Simulation summary

r2SCAN+rVV10 run on isolated Mn adatom on Mo(211) (remark: the slab's magnetism may be an artefact) finished: closest Mo separation at the diffusion saddle point (lowest-barrier hop) = 2.65 Å, adatom height at the transition state of the easiest hop, relative to the clean surface's outermost atom = 1.43 Å, Bader charge at the saddle point of the lowest-barrier hop = 0.27 e, absolute Hirshfeld spin moment of the adatom at the saddle point of the easiest hop = 4.42 μ_B